LAK gives RhNiAs (P4/nmm) a density of states within about 0.4 eV of the Fermi level of 0.213 states/eV per atom.
RPBE gives the (111) surface plane of L12 LaPb₃ (11.5 Å film) (remark: doubtful: it includes the strain energy of another functional's geometry) a surface energy of 0.35 J/m2.